DFT results

formula, symmetry, system, measured, theory, remark, net magnetization [Bohr magnetons per atom]
ZrCo2Al, Pm-3m, -, "ZrCo2Al (L2_1, Fm-3m): saturation moment per atom 0.152 μB", HSE12s, -, 0.63
MnNiCo6B4, Amm2, -, -, PBEsol, -, 0.52
Rb2CdF2Cl2, -, "(100)-cut slab, thickness: approx. 9 Å, indexing: ordered cell, substitution: Cu for outermost Cd", -, PBEsol, doubtful, 0.07
FeBi2F8, C2/m, "(100) slab, thickness t = 9.3 Å", -, r2SCAN, -, 0.36
Fe4Rh5Cu, P4/mmm, "(101) slab, thickness t = 8.8 Å", -, HISS, -, 1.95
CaMnOS, Cmc2_1, "(100) slab, thickness t = 7.5 Å", -, r2SCAN, not the ground state, 1.25
Sc3Mn2IrSnGe2, Amm2, -, -, vdW-DF-cx, -, 0.71
MnCo3, P-6m2, "(11-20) slab, thickness t = 4.9 Å", -, HSE06, "doubtful: the cells may differ in a second way, such as a distortion that only some of them made, so their differences needn't come from the stated change", 2.43